Computed values

[rev-vdW-DF2] MgO(111) covered with bridging OH at 13.1 per square nanometre, band of the antisymmetric Hf-N stretch of N bonded to two C and Hf (mixed with the rock of CH3 bonded to N; one mode per cell) at the reacting site after the step O-H* + Hf(NMe2)4 → O-Hf(NMe2)3* + HNMe2, cell area 0.9 nm² (remark: such values missed their lab check in r2SCAN+rVV10; the product may have lower forms): vibrational frequency in the harmonic approximation = 482 1/cm
[DFT-r2SCAN] BN in F-43m, Pt on B's site (remark: the spin is unsure): μ_Pt in the PAW sphere at defect charge state q = +2 = 0.42 μB, μ_Pt in the PAW sphere at defect charge state q = 0 = 1.33 μB, μ_Pt in the PAW sphere at defect charge state q = -1 = 0.92 μB, μ_Pt in the PAW sphere at defect charge state q = -2 = 0.47 μB
[binary-encounter-Bethe (BEB) theory on G0W0 levels//ωB97X-D3(BJ)] gaseous IrCp(C2Me2), name: (2-butyne)(cyclopentadienyl)iridium (remark: not checked against measurements): total ionization cross section at an incident electron energy of 50 eV = 30.4 Å², total ionization cross section at an incident electron energy of 70 eV = 31.5 Å², total ionization cross section at an incident electron energy of 100 eV = 30.2 Å², total ionization cross section at an incident electron energy of 200 eV = 23.6 Å², total ionization cross section at an incident electron energy of 500 eV = 13.7 Å², total ionization cross section at an incident electron energy of 1000 eV = 8.29 Å²
[DFT-PBEsol] β-Si3N4(0001) with surface densities of 6.0 nm⁻² for NH2 and 6.0 nm⁻² for NH, band of the twist of SiH2 bonded to I and N (mixed with the bend of NH bonded to two Si; one mode per cell) at the reacting site after the step N-H* + SiH2I2 → N-SiH2I* + HI, cell area 1.5 nm² (remark: not checked against measurements; the product may have lower forms): out-of-plane IR intensity per cell = 58 km/mol
[r2SCAN on r2SCAN+rVV10 geometries] (OH + H)/Si(100)-(2×1) (one pair per dimer, all OH on one side of the row), Sn atom (in Cl3Sn; bonded to 3 Cl, and to Si of the surface) of reacted SnCl4 (split into Cl3Sn (on Si) and Cl (on Si)), adsorbate coverage of 0.85 per nm² (remark: the surface is metastable, as it has a lower form; other products may be lower; less sure, as electrons probably drifted into a level that the hole pulls down): Bader charge of Sn with the core hole (hole charge included) = 1.50 e, Bader electrons gained by the adsorbate upon core-hole creation (overestimates the charge transfer) = 0.51
[r2SCAN with semicore states] In-Ga-Zn oxide (amorphous, 3:2:1 metal atomic ratio), O atom (bonded to 3 In at 2.11 to 2.20 Å), pristine structure from quench run 8 (remark: such values missed their lab check; a learned potential made the glass): ¹⁷O C_Q = 5.45 MHz
[harmonic transition-state theory on rev-vdW-DF2] reaction Ta((CH3)3CN)(N(CH3)2)3* → Ta(N(CH3)2)3* + (CH3)3CN* on N-terminated ε-TaN(10-11) (remark: this method missed its lab check on barriers; a much lower path may exist): log10 of the forward rate coefficient in s⁻¹ at 200 °C = 1.1, log10 of the forward rate coefficient in s⁻¹ at 300 °C = 3.2, log10 of the forward rate coefficient in s⁻¹ at 400 °C = 4.7, log10 of the reverse rate constant in s⁻¹ at 300 °C, per site at unit coverages = -11.5, log10 of the reactive sticking coefficient at 300 °C = 0.0
[transition-state theory on r2SCAN+rVV10 with PBEsol's prefactor] a single Hf adatom at an A step (with a square microfacet) of Hf(0001) (remark: this method missed its lab check on barriers; the slab's magnetism may be an artefact): edge-diffusion jump rate per path along the base of the step at 25 °C = 4.0 s⁻¹, edge-diffusion jump rate per path along the base of the step at 100 °C = 940 s⁻¹, edge-diffusion jump rate per path along the base of the step at 250 °C = 470000 s⁻¹, edge-diffusion jump rate per path along the base of the step at 400 °C = 1.5e+07 s⁻¹
[DFT-r2SCAN] amorphous In-Zn mixed oxide with a molar In-to-Zn ratio of 2:1, In atom (bonded to 4 O and 2 H; to 5 O without the defect; 1.85 Å from the defect) at an O vacancy holding two H (charge 0; as two H on metals; the missing O was bonded to 3 In and 1 Zn; nearest metals In at 2.0 Å, In at 2.1 Å, In at 2.4 Å, Zn at 2.7 Å and In at 3.3 Å) (remark: not checked against measurements; a learned potential made the glass; with the core hole its sign may differ): In 1s binding energy shift in the initial-state approximation, relative to the In mean in the pristine film = -0.30 eV, initial-state ΔBE(In 1s) vs. the same atom without the defect = 0.06 eV
[optB88-vdW//rev-vdW-DF2] the reaction Cu(hfac)(cod)* → Cu(cyclo[CCH2CH2CHCHCH2CH2CH])(hfac)* + H* on Al-terminated θ-CuAl2(001) precovered with 1.6 hfac per nm², 1.83 nm² cell, cod: 1,5-cyclooctadiene, hfac: hexafluoroacetylacetonate (remark: the same calculation in rev-vdW-DF2 missed its lab check on clean surfaces' barriers; the barrier may be far too high, as the path may not begin at the reactant's lowest pose; the surface itself rearranges; the layer rearranges into a higher form than its reference, and a lower one may exist; it binds differently on the clean surface): transition-state energy relative to that on the clean surface, both referenced to the gas phase = 0.50 eV
[PBEsol on rescaled r2SCAN geometries] single C atom inserted into amorphous Ta2N, mean across simulation boxes, uncorrected for zero-point motion (remark: not checked against measurements; a most stable site has a host atom moved to another place, and a lower one may have been missed; an unconverged hop may be higher; for H in metallic glasses such barriers are mostly above the measured ones; a learned potential made the glass): activation barrier for diffusion = 2.66 eV
[r2SCAN molecular dynamics] α-quartz SiO2(0001) with 9.7 geminal silanols per nm² after 6.3 OH per nm² were exchanged for Cl, one impact of a neutral 25 eV Ar atom, normal incidence, impact parameters 1.52 Å to Cl (0.7 Å above the surface) and 1.33 Å to O (2.2 Å below), slab at 0 K, depth measured from the topmost host atom, positive inward (remark: one trajectory, not a mean): projectile nearest-neighbour distance after 478.9 fs = 3.87 angstrom
[B3LYP-D4/C-PCM] fifth transition state in the aqueous cleavage of the Si-N bond of Si(NH2)2F-N(SiH3)2 (a cluster model of silicon nitride) by HO2⁻ (keeping its O-O bond), 3 further explicit waters, etchant at 1 mol/L, associative path; at this point: Si-N breaks and H transfer: internuclear distance of the scissile Si–N bond to the leaving group = 2.411 angstrom, magnitude of the unstable-mode frequency = 100 1/cm
[HISS] ferroelectric orthorhombic HfO2, C_O defect, at the O site with 4 Hf neighbors (average distance 2.18 Å), spin moment 1 μB in the -1 charge state and 0 μB in the -2 charge state (remark: such barriers missed their lab check, and real ones can be far lower): classical barrier for electron capture at charge state -1 (configuration-coordinate diagram) = 0.90 eV, Marcus barrier height for electron trapping at the defect with charge -1 = 0.89 eV, non-radiative hole-capture barrier by Marcus theory, starting from charge state -2 = 1.56 eV
[DFT-r2SCAN] HfZrO4 in Pc, La_Hf-N_O, polar orthorhombic phase, Hf and Zr in alternate (001) planes, charge +2, at a 4-fold site of O, C1 symmetry, local vibrational mode: the highest of 2 (remark: its lab check passed, but had no case like this): harmonic ¹⁴N → ¹⁵N isotope shift for the defect N atom = -17.7 1/cm
[LAK on r2SCAN geometries] amorphous In-Zn oxide (In:Zn = 5:1), In atom (bonded to 5 O; to 6 O without the defect; 2.32 Å from the defect) at an O vacancy (charge 0; the missing O was bonded to 4 In; nearest metals In at 1.9 Å, In at 2.3 Å, In at 2.5 Å, In at 2.7 Å and Zn at 3.1 Å) (remark: such values missed their lab check, which had only other elements; a learned potential made the glass; it may ionize in a larger cell): C_Q (e²qQ/h) of ¹¹⁵In = 207 MHz
[harmonic transition-state theory on r2SCAN+rVV10//rev-vdW-DF2] Ti–CH3CH(CH3)O bond scission in surface-bound Ti(CH3CH(CH3)O)4, yielding Ti(CH3CH(CH3)O)3* and CH3CH(CH3)O*, on the Si-terminated (111) facet of C54-phase TiSi2 with 7.7 coadsorbed Cl atoms per nm², surface cell area 1.82 nm² (remark: the same calculation in rev-vdW-DF2 missed its lab check on clean surfaces' barriers; the surface itself rearranges; an adsorbed state may be short-lived; the layer rearranges into a higher form than its reference, and a lower one may exist; may include a further rebuilding of the surface; may be too fast, as any rise to the separated fragments isn't counted): log10 of the forward rate coefficient in s⁻¹ at 200 °C = -2.2, log10 of the forward rate coefficient in s⁻¹ at 300 °C = -0.5, log10 of the forward rate coefficient in s⁻¹ at 400 °C = 0.6
[rev-vdW-DF2] the reaction SiH2N(CH3)2* → N(CH3)2* + SiH2* on Si/Ti-terminated Ti5Si3(0001) (remark: this method missed its lab check; the program warned about an electronic state): transition-state energy relative to the adsorbed reactant = 1.19 eV
[r2SCAN + T-matrix and Boltzmann transport] 4H-SiC, La_C defect, 4H, C(h) site, q = +3, La off-center, no phonon–carrier scattering, defect density 1e20 cm⁻³, orientational average (remark: this method missed its lab check on dopants that give free carriers; the defect's scattering is probably a little low): lattice thermal conductivity at 300 K with defect scattering from force-constant changes only = 154 W/(m K)
[B3LYP-D4/C-PCM] the intermediate in the aqueous cleavage of the Si-O bond of Si(CH3)(OH)2-OSiH3 (a cluster model of a low-k organosilicate) by F⁻, no further explicit waters, etchant at 1 mol/L, associative path; at this point: adduct: internuclear distance of the scissile Si–O bond to the leaving group = 1.759 angstrom, d(Si–F) of the new bond = 1.818 angstrom, angle between the newly formed bond and the leaving-group bond = 175 degrees
[r2SCAN+rVV10] unsupported 6-cation-layer slab model of the rutile (P42/mnm) TiO2 (110) surface, p(2×1), clean surfaces, 1 Ge on Ti sites per 38 Å², dopants in the top cation layer (remark: not checked against measurements): average effective coordination number of Ge = 4.9, average nearest-neighbor bond length of Ge = 1.862 angstrom, mean Ge Bader charge = 2.47 e, mean change of the bond vectors well away from the dopants = 0.00 angstrom
[HSE06 ΔSCF on r2SCAN+rVV10 geometries] hydroxylated anatase TiO2(001), with 4.7 terminal OH per nm², O atom (in C3H8O2Ti; bonded to H and Ti; accepting an H bond from O, donating an H bond to O) of the adsorbed product of the step (O)2Ti(OiPr)2* + H2O → (O)2Ti(OH)(OiPr)* + iPrOH (earlier: Ti(OiPr)4 binds at O-H and loses OiPr as iPrOH, then the grafted group loses OiPr as iPrOH to another O-H), coverage 0.78 per nm² (remark: not checked against measurements; the real surface's full reconstruction is left out; the product may have lower forms): XPS chemical shift of O 1s vs. O bonded to 2 H in H2O(g) = -3.31 eV
[harmonic transition-state theory on rev-vdW-DF2] the reaction Ni(iPr-dad)2* → Ni(CH3CH(CH3)NCHCHNC(CH3)CH3)(iPr-dad)* + H* on Al/Ni-terminated NiAl(110) precovered with 8.5 H per nm², 1.64 nm² cell, iPr-dad: 1,4-diisopropyl-1,4-diazabutadiene (remark: this method missed its lab check on clean surfaces' barriers; may be too fast, as any rise to the separated fragments isn't counted): log10 of the forward rate coefficient in s⁻¹ at 200 °C = 4.7, log10 of the forward rate coefficient in s⁻¹ at 300 °C = 6.0, log10 of the forward rate coefficient in s⁻¹ at 400 °C = 6.9
[LC-ωPBE-D3(BJ)/SMD//B3LYP-D4] H3PO4 attack on a Zn(OH)(H2O)2-TeH cluster representing ZnTe with Zn–Te bond rupture in aqueous medium, 3 additional explicit H₂O, etchant at 1 mol L⁻¹, path starting with binding of the new group at the metal center (remark: this method missed its lab check; the metal has fewer neighbors than in many solids, so may react far more easily than its film; the metal may hold too few waters; ωB97M-V's barriers on metals are below measured ones): ΔG‡ at 25 °C (maximum rise in G from the reactants or any prior minimum) = 45.0 kJ mol⁻¹, log10 k (Eyring, per bond, k in s⁻¹, 25 °C, 1 M etchant) = 4.9